Computed values

hydroxylated monoclinic ZrO2(-111), with 4.5 bridging OH per nm², C atom (in C5H9O2; bonded to 3 H and C; one of 3 alike) of reacted tBuCOOH (split into C5H9O2 (on Zr) and H (on O)), coverage 0.75 per nm² by PBEsol ΔSCF on r2SCAN+rVV10 geometries (remark: its lab check passed, but had no case like this; other products may be lower) => core-level C 1s binding energy (from the vacuum level of the adsorbate-free surface, calibrated to one measured line) 289.76 eV
pristine Ru(0001), C atom (in C4H10NSi; bonded to 2 H and C, and to 2 Ru of the surface) of reacted SiH3(NEt2) (split into C4H10NSi (on Ru) and 3 × H (on Ru)), coverage 0.99 per nm² by r2SCAN ΔSCF on r2SCAN+rVV10 geometries (remark: its lab check passed, but had no case like this; other products may be lower) => core-level C 1s binding energy (from the Fermi level, calibrated to one measured line) 283.98 eV
Mo(110), with half a layer of O in threefold hollows (2×1), C atom (bonded to 3 H and Si; one of 3 alike) of intact adsorbed SiMe3Cl, coverage 0.89 per nm² by RPBE ΔSCF on r2SCAN+rVV10 geometries (remark: its lab check passed, but had no case like this; at best metastable, as a reacted form is lower; the hole is probably overscreened in this small cell) => core-level C 1s binding energy (from the Fermi level, calibrated to one measured line) 284.48 eV
InGaZnO4 (amorphous, 6.9 surface OH per nm²), C atom (in C2H7InNO; bonded to 3 H and N; one of 2 alike) of the adsorbed product of the step O-In(NMe2)2* + H2O → O-In(NMe2)(OH)* + HNMe2 (earlier: In(NMe2)3 monomer binds at O-H and loses NMe2 as HNMe2), coverage 0.86 per nm² by PBEsol ΔSCF on r2SCAN+rVV10 geometries (remark: its lab check passed, but had no case like this; one small patch, and a learned potential made the glass; the surface is metastable, as it has a lower form; the product may have lower forms) => core-level C 1s binding energy (from the vacuum level of the adsorbate-free surface, calibrated to one measured line) 290.67 eV
(101) face of alpha-cristobalite SiO2 carrying 4.9 hydroxyls per square nanometre as single silanols, C atom (in C7H12HfNO; bonded to H, 2 C and Hf; one of 5 alike) of the adsorbed product of the step O-Hf(C5H5)(NMe2)2* + H2O → O-Hf(C5H5)(NMe2)(OH)* + HNMe2 (earlier: HfCp(NMe2)3 binds at O-H and loses NMe2 as HNMe2), coverage 0.61 per nm² by r2SCAN ΔSCF on r2SCAN+rVV10 geometries (remark: its lab check passed, but had no case like this; the product may have lower forms) => core-level C 1s binding energy (from the vacuum level of the adsorbate-free surface, calibrated to one measured line) 290.28 eV
Si(100)-(2×1):H with H–Si–Si–H dimers, C atom (in C4F5; bonded to 2 F and C; 2.6 Å above the adsorbate-free surface's top heavy atom) of reacted hexafluorobutadiene (split into C4F5 (on Si) and F (on Si)), coverage 0.85 per nm² by PBEsol ΔSCF on r2SCAN+rVV10 geometries (remark: its lab check passed, but had no case like this; other products may be lower; less sure, as electrons probably drifted into a level that the hole pulls down) => core-level C 1s binding energy (from the vacuum level of the adsorbate-free surface, calibrated to one measured line) 293.58 eV
HfO2 (amorphous, 6.7 surface OH per nm²), C atom (in C8H25HfN4; bonded to 3 H and N; one of 8 alike) of reacted Hf(NMe2)4 (turned into C8H25HfN4 (with H from the slab, on Hf and O)), coverage 0.84 per nm² by HSE06 ΔSCF on r2SCAN+rVV10 geometries (remark: its lab check passed, but had no case like this; one small patch, and a learned potential made the glass; other products may be lower) => core-level C 1s binding energy (from the vacuum level of the adsorbate-free surface, calibrated to one measured line) 290.36 eV
hydroxylated α-Al2O3(0001) slab carrying 15.3 bridging OH groups per square nanometer of surface, C atom (in C2H6Al; bonded to 3 H and Al; C-Al 2.02 Å) of the adsorbed product of the step O-SiMe3* + Al2Me6 → O-Al2Me5* + SiMe4 (earlier: SiMe3(NMe2) binds at O-H and loses NMe2 as HNMe2), coverage 0.73 per nm² by HSE06 ΔSCF on r2SCAN+rVV10 geometries (remark: its lab check passed, but had no case like this; the product may have lower forms) => core-level C 1s binding energy (from the vacuum level of the adsorbate-free surface, calibrated to one measured line) 288.07 eV
gaseous iodomethane (CH3I), C atom (bonded to 3 H and I), isolated molecule by HSE06 ΔSCF on r2SCAN+rVV10 geometries => core-level C 1s binding energy (from the vacuum level, calibrated to one measured line) 291.65 eV, core-level C 1s binding-energy shift (relative to C bonded to 4 H in gaseous CH4) 0.81 eV
clean NiAl(110) slab, C atom (bonded to O and Cr, and to Ni of the surface; one of 2 alike) of intact adsorbed Cr(CO)6, coverage 1.08 per nm² by r2SCAN ΔSCF on r2SCAN+rVV10 geometries (remark: its lab check passed, but had no case like this; at best metastable, as a reacted form is lower) => core-level C 1s binding energy (from the Fermi level, calibrated to one measured line) 285.46 eV
gaseous triisopropylgallium (Ga(iPr)3), C atom (bonded to 3 H and C; one of 6 alike), isolated molecule by r2SCAN ΔSCF on r2SCAN+rVV10 geometries (remark: its lab check passed, but lacked some of these elements) => core-level C 1s binding energy (from the vacuum level, calibrated to one measured line) 290.16 eV, core-level C 1s binding-energy shift (relative to C bonded to 4 H in gaseous CH4) -0.68 eV, initial-state part of the C 1s shift (relative to C bonded to 4 H in gaseous CH4) 0.17 eV, final-state (screening) part of the C 1s shift (relative to C bonded to 4 H in gaseous CH4) -0.85 eV
pristine Ir(111), C atom (bonded to 3 H and Si; one of 2 alike) of intact adsorbed SiMe2(NMe2)2, coverage 0.98 per nm² by RPBE ΔSCF on r2SCAN+rVV10 geometries (remark: its lab check passed, but had no case like this; the hole is probably overscreened in this small cell) => core-level C 1s binding energy (from the Fermi level, calibrated to one measured line) 284.38 eV
bare RuAl(110), C atom (bonded to 2 H, C and Zn, and to Ru of the surface; one of 2 alike) of intact adsorbed ZnEt2, coverage 1.00 per nm² by RPBE ΔSCF on r2SCAN+rVV10 geometries (remark: its lab check passed, but had no case like this; at best metastable, as a reacted form is lower) => core-level C 1s binding energy (from the Fermi level, calibrated to one measured line) 283.72 eV
bare W(110), C atom (bonded to 2 O, and to 2 W of the surface) of intact adsorbed CO2, coverage 0.88 per nm² by r2SCAN ΔSCF on r2SCAN+rVV10 geometries (remark: its lab check passed, but had no case like this; at best metastable, as a reacted form is lower) => core-level C 1s binding energy (from the Fermi level, calibrated to one measured line) 285.77 eV
clean C54 TiSi2(001) surface, C atom (in C8H24N4Ta; bonded to 3 H and N, and to Ti of the surface) of reacted Ta(NMe2)5 (split into C8H24N4Ta (on Si and Ti) and C2H6N (on Ti)), coverage 0.64 per nm² by PBEsol ΔSCF on r2SCAN+rVV10 geometries (remark: its lab check passed, but had no case like this; the thin slab distorts; the surface is metastable, as it has a lower form; other products may be lower) => core-level C 1s binding energy (from the Fermi level, calibrated to one measured line) 285.88 eV
adsorbate-free Ge(100) with buckled Ge-Ge dimers in a p(2×2) arrangement, C atom (in CH3; bonded to 3 H, and to Ge of the surface) of reacted AlMe3 (split into C2H6Al (on Ge) and CH3 (on Ge)), coverage 0.78 per nm² by HSE06 ΔSCF on r2SCAN+rVV10 geometries (remark: its lab check passed, but had no case like this; other products may be lower) => core-level C 1s binding energy (from the vacuum level of the adsorbate-free surface, calibrated to one measured line) 288.56 eV